According to rev-vdW-DF2, solid Cd(C6H16N2)(hfac)2 (C6H16N2 has SMILES CCN(CC)CCN) (molecular crystal, space group Pbca, 8 formula units per primitive cell, an ordered model of a disordered crystal) has a mean Cd-O bond length of 2.330 Å, a mean Cd-N bond length of 2.356 Å, a shortest intermolecular O-H contact of 2.11 Å, a shortest intermolecular F-H contact of 2.20 Å, a shortest intermolecular F-C contact of 3.00 Å and a shortest intermolecular Cd-N contact of 4.24 Å.